Task: estimate the LAK ΔSCF on r²SCAN geometries result for an O atom (neighbours Ga at 1.88 Å (which has 4 O), Ga at 1.90 Å (5 O), In at 2.10 Å (5 O)) in a-InGaZnO₄ model prepared by cooling at 3 K/ps (melt-quench model no. 5, without defects) (remark: not checked against measurements; a learned potential made the glass).
Answer: core-level O 1s binding-energy shift (relative to its element's mean in the defect-free film) 0.21 eV